Computed values

Q: What does PBE+D3(BJ) give for CdHgZnSe3 [No. 156]?
A: The volume per atom is 27.6 Å3/atom.